Calculated properties

When SbSBr (antimony sulfide bromide) (#62) (biaxial ε$_∥$ = +0.75%, (001) plane) is calculated with PBE+D3(BJ), the static dielectric constant ε$_0$ is 54.1.
We ran GGA-PBE on SnGeO4 (Cmmm) (+1.5% uniaxial strain along [010]) (remark: doubtful) and found that its static dielectric constant ε$_0$ is 15.4.